{"formula": "Sr₂TeI₂", "sg": "R3̄m, no. 166", "xc": "rev-vdW-DF2", "remark": "without LO-TO splitting", "top zone-centre optical mode [cm^-1]": 151}
{"formula": "Mg₄NiO₅", "sg": "C2/m, no. 12", "case": "spins up-up-down", "xc": "PBEsol+U", "net magnetic moment μ [μB/atom]": 0.07}
{"formula": "CGeSi3", "sg": "C2/m", "case": "at 4 GPa", "xc": "PBEsol", "electronic density of states near the Fermi level (within about 0.2 eV) [states/eV per atom]": 0.119}
{"formula": "Pb₃ZnHg₂Te₆", "sg": "Cmmm, no. 65", "xc": "BLYP", "electronic density of states near the Fermi level (within about 0.4 eV) [states/eV per atom]": 0.354}